Formula	Symmetry	Case	Functional	Remark	⁶⁹Ga isotropic hyperfine coupling [MHz]	Dipolar hyperfine coupling T(⁶⁹Ga) (A∥ = A_iso + 2T) [MHz]
monoclinic Ga2O3	-	Zn at the Ga position paired with Al at the Ga position, charge 0, spin 1/2, on the Ga site with 4 O at a mean 1.84 Å and the Ga site with 6 O at a mean 2.00 Å, about C1 symmetry, nucleus: Ga with 4 O at 1.83 to 1.86 Å, 3.22 Å from the atom with the most spin	DD-PBE0 on HSE06 geometries	the isotropic part lacks core polarization	-21.7	0.59
GaN	-	W interstitial, charge +2, spin 1, about Cs symmetry, nucleus: Ga with 4 N at 1.89 to 2.05 Å and 1 Ga at 2.62 Å, 3.25 Å from the atom with the most spin, mean of 2 alike	PBEsol on HSE06 geometries	the isotropic part lacks core polarization	40.2	1.69
zinc-blende GaAs	F-43m	Ga on As's site next to Si on As's site, charge 0, spin 1/2, about C1 symmetry, nucleus: Ga with 1 Ga at 2.39 Å and 3 As at 2.43 to 2.49 Å, 2.39 Å from the atom with the most spin	r²SCAN on HSE06 geometries	sensitive to the k-mesh; rough, as it's sensitive to the k-mesh; the isotropic part lacks core polarization; in a test radical the isotropic part was over 25% off the all-electron value	-48.3	-1.19